Q: What does r2SCAN meta-GGA give for Zr on the Ca site (Zr_Ca) in orthorhombic AlGa2InIrCa (Pmma) (substituted fraction x = 1/4)?
A: The substitution energy is 0.84 eV.

Q: What does v2-sregTM give for triclinic Ni2Pd13 (1 0 0) (P-1) (film 9.3 angstroms in thickness)?
A: The calculated band gap is 0.00 eV.

Task: estimate the HSE06+D3(BJ) result for trigonal Sn3Hf2S4Se6 (P3m1).
Answer: calculated widest gap near the Fermi level 1.123 eV and calculated gap between filled and empty levels 1.123 eV

Q: What does TM give for a neutral Mo-site vacancy (V_Mo) in tetragonal CrMo4 (I4/m) (25 atoms per supercell)?
A: The density of states within about 0.4 eV of the Fermi level is 0.717 states/eV per atom.